Simulation summary

Within r²SCAN, an O atom (bonded to 3 Ga; 3.98 Å from the defect) at an O vacancy (charge 0; the missing O was bonded to 2 Ga and 1 Zn; nearest metals Ga at 1.6 Å, Zn at 1.6 Å, Ga at 1.7 Å, Zn at 3.1 Å and In at 3.3 Å) in glassy InGaZnO4 (remark: such values missed their lab check; a learned potential made the glass) is found to have a ¹⁷O quadrupolar coupling constant C_Q of 5.63 MHz and an EFG tensor asymmetry of 0.47.